| Formula | Space group | Theory | Remark | Result |
|---|---|---|---|---|
| PbSi₄C₅ | Imm2 | DFT (r2SCAN) | - | hole mass (harmonic mean over directions) 0.636 m_e |
| Tl2SeBr6 | I4/m | TASK | doubtful | hole mass (harmonic mean over directions) 7.458 m_e |
| MgCdZn₂Te₄ | P-4m2 | mTASK | - | hole mass (harmonic mean over directions) 0.361 m_e |
| Rb₂ThAu₂Se₄ | C2/m | mTASK | doubtful | hole mass (harmonic mean over directions) 0.513 m_e |
| Ba₆ZrSe₅O₃ | Fmm2 | DFT (PBEsol) | - | hole mass (harmonic mean over directions) 1.271 m_e |
| Ca₄GeSe₅ | I4 | DFT (r2SCAN) | - | hole mass (harmonic mean over directions) 0.726 m_e |
| yttrium fluoroselenide | P4/nmm | DFT (r2SCAN) | - | hole mass (harmonic mean over directions) 0.458 m_e |
| LiScSeTe | R3m | DFT (r2SCAN) | - | hole mass (harmonic mean over directions) 0.368 m_e |
| Sr₂OBr₂ | Ibam | DFT (r2SCAN) | doubtful | hole mass (harmonic mean over directions) 2.492 m_e |
| FrTl₂NbSe₂S₂ | Fmm2 | DFT (PBEsol) | - | hole mass (harmonic mean over directions) 0.485 m_e; shear modulus (Hill average) 7.39 GPa; Young's modulus (Hill average) 19.87 GPa; highest zone-centre vibration of the computed cell 435.4 cm⁻¹; energy of mixing from FrTl2NbS4 and FrTl2NbSe4 in the I-42m structure -15.35 meV/atom; Poisson's ratio (Hill average) 0.345 |
| La₅LuBi₂O₆ | Cm | hybrid DFT (HSE06) | - | hole mass (harmonic mean over directions) 0.319 m_e; energy of mixing from La3BiO3 and Lu3BiO3 in the C2/m structure 41.06 meV/atom |
| Te₂P₂Se | R-3m | rev-vdW-DF2 | doubtful: the gap is so narrow that the bands may be inverted | hole mass (harmonic mean over directions) 0.185 m_e |
| CsK₂InCl₆ | R3 | SG4 | doubtful | hole mass (harmonic mean over directions) 5.423 m_e |
| InGaBr6 | C2 | r2SCAN+D3(BJ) | - | hole mass (harmonic mean over directions) 1.534 m_e |
| Sr4Po3S | Pm-3m | MGGAC | - | hole mass (harmonic mean over directions) 0.387 m_e |
| Hf₂ZrSnSe₈ | P3m1 | HLE16 | - | hole mass (harmonic mean over directions) 0.880 m_e |